First-principles data

At the r²SCAN level, an isolated sheet of copper monotelluride shows an a of 3.247 Å, a unit cell dimension b of 4.003 Å and a thickness between the outermost atoms of 3.797 Å. According to GGA-PBEsol, a N_O center (next to 2 Si) in GeSi₃O₈ (P4̄, tetragonal) (1 in 16) has an a of 4.974 Å, a unit-cell edge length c of 7.471 Å, an average of the 2 shortest interatomic distances from the doping site of 1.709 Å and an atomic volume change ΔΩ/Ω0 of 1.377 %. According to AM05, the (101) facet of TaP₄ (P4/mmm, tetragonal) (5.4 Å film) has a WF of 4.7 eV. According to PBE+D3(BJ), an isolated sheet of VSeTe (P3̄m1, trigonal) (3 layers) has a highest spin moment of any atom of 0.897 μB. According to GGA-PBEsol, a Sc_Ga⁰ center (site 2 of 2) in ScGa₂AlO₆ (Cm, monoclinic) (30-atom cell, from the pure elements) has a formation enthalpy of -3.9 eV. According to GGA-PBEsol, the (11-20) surface of BeCdHgSe3 (P3m1) (6.1 Å film) has a surface formation energy of 0.2 J m-2. At the r²SCAN level, the (112̄0) facet of HfZrTiN₃ (P3m1, trigonal) (9.4 Å film) shows an electronic DOS in a window of about ±0.2 eV centered on the Fermi energy of 0.378 states/eV per atom. According to DFT-LDA, the (110) facet of potassium triselenide (Cmc2₁, orthorhombic) (12.0 Å film) has an EA of 3.5 eV. At the PBEsol+U level, Cu substituting for Mg in MgSiO3 (C2/m) (1 in 6) shows a total spin moment ms of the cell of 1 μB and a highest spin moment of any atom of 0.638 μB. At the GGA-PBE level, TaSn₂GeO₈ (I4̄2m, tetragonal) shows an electronic DOS in a window of about ±0.4 eV centered on the Fermi energy of 0.189 states/eV per atom. According to GGA-PBE, the (112̄0) facet of TaNbC₂ (P6̄m2, hexagonal) (4.6 Å film) has a surface formation energy of 2.5 J m-2. According to AM05, In₂SeS (P4/mmm, tetragonal) (remark: doubtful: it includes the strain energy of another functional's geometry) has a formation energy referenced to the Fm3̄m phases of InSe and InS of 9.304 meV/atom. According to GGA-PBE, the (001) facet of indium (I4/mmm, tetragonal) (6.9 Å film) has a film thickness (nucleus to nucleus) of 4.514 Å. At the PBE+D3(BJ) level, an isolated sheet of BiSbSeTe₂ (R3m, rhombohedral) (1 layer) (remark: doubtful) shows an ionization potential (IP) of 5.1 eV. At the WC level, a (010) film of NiCu2 (about 11 Å thick, with Al for the outermost Cu) shows a WF of 4.5 eV. At the HSE06@PBE level, NaAgCl₂ (P4/mmm, tetragonal) shows a calculated bandgap of 2.8 eV. At the GGA-PBEsol level, an Ag_Ni center in NiFeSb (R3m, rhombohedral) (1 in 8) shows a substitutional energy of 1.8 eV. At the GGA-PBE level, the (110) facet of zinc-blende indium bismuthide (14.5 Å film) shows an average distance from each atom to its closest neighbor of 2.954 Å, a film thickness (nucleus to nucleus) of 12.76 Å and a minimum distance between any two atoms of 2.942 Å. At the PBEsol+D3 level, the (112̄0) facet of 2H-copper indium oxide (P6₃/mmc, hexagonal) (6.7 Å film) shows an EA of 4.5 eV. At the GGA-PBEsol level, the (112̄0) facet of iron palladium (R3̄m, rhombohedral) (6.7 Å film) shows a surface formation energy of 2.0 J m-2. According to PBE+D3(BJ), the (100) facet of Ga₃AsSb₂ (I4̄m2, tetragonal) (8.4 Å film) (remark: doubtful: it includes the strain energy of another functional's geometry) has a surface formation energy of 0.7 J m-2. At the GGA-PBEsol level, Sr2HfZrO6 (I4/m) shows a volume per atom of 14 Å³/atom. According to HSE06@PBE, the (010) facet of MgZn₃O₄ (Cm, monoclinic) (8.1 Å film) has an ionization potential (IP) of 7.3 eV. At the GGA-PBEsol level, a Va_Sc⁰ center in LiCoSc₂ (Fm3̄m, cubic) (32-atom cell) shows an electronic DOS in a window of about ±0.4 eV centered on the Fermi energy of 0.754 states/eV per atom.